Simulation summary

monoclinic HfSnSe2Te2 [P2/m]
functional: r2SCAN
calculated band gap Eg: 0.0 eV